r²SCAN+rVV10//rev-vdW-DF2 run on dissociation of adsorbed CHCHCHCHCCHC into adsorbed CHCCHCHCCHC and H on Ru(10-11) (remark: not checked against measurements) finished: reaction energy at infinite separation of the adsorbed species = -0.50 eV
r²SCAN+rVV10//rev-vdW-DF2 run on elementary step cyclo[C(CHCH2)CHCHCHCH]* → cyclo[C(CHCH)CHCHCHCH]* + H* on the Mo(110) surface (remark: not checked against measurements) finished: reaction energy at infinite separation of the adsorbed species = -0.45 eV